HfZr₃Ti₄N₄ in Pm, V(N)⁰ (next to 4 Ti and 2 Zr), 24 atoms per supercell, pure elements as reference by r2SCAN meta-GGA => energy of formation 4.5 eV
Nb₄MoCN₄ in P3m1, N(C)⁰, 40 atoms per supercell, pure elements as reference by PET-OMat-S (machine-learned potential) => energy of formation -0.9 eV
Nb₅W₂ in I4/mmm by optPBE-vdW => density of electronic states g(E) within roughly 0.2 eV on either side of the Fermi level 0.963 states/eV per atom
SrMgAl4 in P6/mmm, (10-10) surface, 12.0 Å film by r2SCAN meta-GGA (remark: doubtful) => density of electronic states g(E) within roughly 0.2 eV on either side of the Fermi level 0.391 states/eV per atom
Ca₂PdAu, (110) film, about 10 Å thick, with scandium in place of the outermost calcium by DFT (PBEsol) => calculated energy gap 0.0 eV
Mo₇Ag in P4/mmm, V(Mo)⁰ (site 1 of 3), calculated in a cell of 32 atoms by DFT (PBEsol) => density of electronic states g(E) within roughly 0.4 eV on either side of the Fermi level 0.827 states/eV per atom
CsRbK₂Lu₄P₄O₂ in Amm2 by r2SCAN meta-GGA => V/N 26 A^3/atom
Cs₂SrF₄ in I4/mmm by AK13 => calculated widest gap in the density of states around E_F 9.064 eV, calculated HOMO-LUMO gap 9.064 eV
(100)-oriented Tl₂HgSnTe₄ surface in I4̄2m, thickness t = 12.6 Å by HISS+SOC => calculated E_g (direct) 1.135 eV
ZrV₄Mo in F4̄3m, Nb(V), 1 out of 16 by r2SCAN meta-GGA => a 7.187 Å, doped-site bond distance d_avg, averaged over the 6 nearest neighbours 2.603 Å, relative change in volume per atom 1.467 %
(110)-oriented In₆HgTe₄ surface in P1̄, thickness t = 4.0 Å by r2SCAN meta-GGA => mean nearest-neighbor separation 2.916 Å, film thickness t from the outermost nuclear positions 3.457 Å, smallest interatomic separation 2.776 Å
BaHg2 in Imma, (110) surface, 4.3 Å film by WC => workfunction 1.1 eV
Ni7Ge4 in P-6m2, neutral Ni-on-Ge antisite (10-fold site), 33-atom cell by r2SCAN meta-GGA => density of electronic states g(E) within roughly 0.4 eV on either side of the Fermi level 0.591 states/eV per atom
CoNi₃Cu₄ in Fmm2 by PET-OMat-S (machine-learned potential) => Hill-averaged shear modulus G_H 60.95 GPa, isotropic Young's modulus in the Voigt–Reuss–Hill (VRH) scheme 163.5 GPa, maximum phonon frequency at Γ (simulation cell) 276.5 cm⁻¹, mixing energy relative to NiCu and CoCu in the Pmma structure 19.03 meV atom⁻¹, polycrystalline Poisson's ratio ν (Hill average) 0.341, v_L (polycrystal) 5.305 km/s
(112̄0)-oriented Sr₂PtNiO₆ surface in R3̄, thickness t = 8.3 Å by HSE06 hybrid DFT (remark: doubtful: it includes the strain energy of another functional's geometry) => surface energy 1.1 J/m2
CaMnFeSi₂ in I4̄m2, Pt(Fe), 1 out of 5 by r2SCAN meta-GGA => density of electronic states g(E) within roughly 0.4 eV on either side of the Fermi level 0.472 states/eV per atom, degree of spin polarisation around E_F -6.01 %, total magnetic moment per cell 18.5 μB, highest spin magnetic moment among all atomic sites 2.793 μB